Computed values

r2SCAN predicts that an O atom (bonded to 1 In, 1 Ga and 1 Zn; 2.80 Å from the defect) at an O vacancy holding two H (charge 0; as two H on metals; the missing O was bonded to 3 In; nearest metals In at 2.1 Å, In at 2.2 Å, In at 2.2 Å, In at 3.0 Å and In at 3.4 Å) in amorphous In-Ga-Zn oxide (In:Ga:Zn = 4:1:1) (remark: not checked against measurements; a learned potential made the glass; with the core hole its sign may differ) has an O 1s binding energy shift without final-state effects, relative to the O average in the defect-free film of 0.21 eV and a defect-induced initial-state shift in the O 1s binding energy of the same atom of 0.08 eV.